DFT results

Task: estimate the DFT (PBEsol) result for titanium substituting for zirconium (Ti_Zr) in ZrNi₃Ge₂ (space group P6₃/mmc, #194) (1 in 6).
Answer: substitutional energy 0.90 eV